First-principles data

| Crystal | Case | Method | Remark | Result |
|---|---|---|---|---|
| substitutional bismuth on an nickel site in a-Ni$_{50}$Zr$_{50}$ | avg. over sites | DFT (r2SCAN) | not checked against measurements; a learned potential made the glass; only 1 site gave a value; sites were chosen for an easy hop of the host's atom | defect-pair binding energy with a neighbouring V_Ni (positive: attractive, negative: repulsive) 0.31 eV; hopping barrier to a neighbouring vacant Ni site 0.37 eV |
| substitutional silver on an nickel site in a-Ni$_{50}$Zr$_{50}$ | avg. over sites | PBEsol on r2SCAN geometries | not checked against measurements; a learned potential made the glass; only 1 site gave a value; sites were chosen for an easy hop of the host's atom | defect-pair binding energy with a neighbouring V_Ni (positive: attractive, negative: repulsive) -0.20 eV; hopping barrier to a neighbouring vacant Ni site 0.23 eV |
| substitutional phosphorus on an nickel site in a-Ni$_{50}$Ta$_{50}$ | avg. over sites | PBEsol on r2SCAN geometries | not checked against measurements; a learned potential made the glass; only 2 sites gave a value; sites were chosen for an easy hop of the host's atom | defect-pair binding energy with a neighbouring V_Ni (positive: attractive, negative: repulsive) 0.21 eV; hopping barrier to a neighbouring vacant Ni site 1.06 eV |
| substitutional tungsten on an nickel site in a-Ni$_{50}$Zr$_{50}$ | avg. over sites | DFT (r2SCAN) | not checked against measurements; a learned potential made the glass; only 1 site gave a value; sites were chosen for an easy hop of the host's atom | defect-pair binding energy with a neighbouring V_Ni (positive: attractive, negative: repulsive) -0.07 eV; hopping barrier to a neighbouring vacant Ni site 0.73 eV |
| substitutional vanadium on an nickel site in a-Ni$_{55}$W$_{45}$ | avg. over sites | PBEsol on r2SCAN geometries | not checked against measurements; a learned potential made the glass; only 2 sites gave a value; sites were chosen for an easy hop of the host's atom | defect-pair binding energy with a neighbouring V_Ni (positive: attractive, negative: repulsive) -0.11 eV |